| Formula | Symmetry | System | Functional | Result |
|---|---|---|---|---|
| Zn3Cu2MgSi2 | P3m1 | - | TPSS | density of states within about 0.2 eV of the Fermi level 0.275 states/eV per atom |
| Ga2HgAu | Cmcm | - | TM | density of states within about 0.2 eV of the Fermi level 0.354 states/eV per atom |
| CuSr2O2Cl2 | I4/mmm | +1% uniaxial strain along [110] | DFT (PBEsol) | density of states within about 0.2 eV of the Fermi level 0.126 states/eV per atom; energy relative to the unstrained cell 0.741 meV/atom; uniaxial stress, positive in tension 1.457 GPa |
| ZrYGe | I4/mmm | - | hybrid DFT (HSE06) | density of states within about 0.2 eV of the Fermi level 0.820 states/eV per atom |
| NiLiNaKO2 | I-4m2 | - | PBEsol+SOC | density of states within about 0.2 eV of the Fermi level 0.726 states/eV per atom; largest spin moment on one atom 0.731 μB; largest orbital moment on one atom, in size 0.205 μB |
| AlCo3Rh3Ta | Amm2 | +2.25% shear strain between [001] and [010] | TM | density of states within about 0.2 eV of the Fermi level 0.859 states/eV per atom |
| LiUFe4P4 | Cmmm | - | PBEsol+SOC | density of states within about 0.2 eV of the Fermi level 0.780 states/eV per atom |
| Hg2SnMg2S5 | R3m | - | DFT (r2SCAN) | density of states within about 0.2 eV of the Fermi level 0.145 states/eV per atom |